Calculated properties

When LaY2In6 (P6/mmm, no. 191) is calculated with r2SCAN, the G is 30.4 GPa, the Young's modulus E is 78.2 GPa, the Poisson's coefficient ν is 0.29, the ρ_calc is 7.09 g/cm³, the hydrostatic bulk modulus is 60.8 GPa and the universal anisotropy index A^U is 1.1.
We ran r2SCAN on MgIr2Al (P4/mmm, no. 123) and found that its G is 122 GPa, its Young's modulus E is 306 GPa, its Poisson's coefficient ν is 0.25, its ρ_calc is 13 g/cm³, its hydrostatic bulk modulus is 207 GPa and its universal anisotropy index A^U is 0.04.